crystal	method	remark	minimum energy thermochemically required for the reaction at 0 K [eV]
dissociative electron attachment to gas-phase BClI2 yielding Cl⁻ and BI2	ωB97M-V//ωB97X-D3(BJ)	not checked against measurements	1.47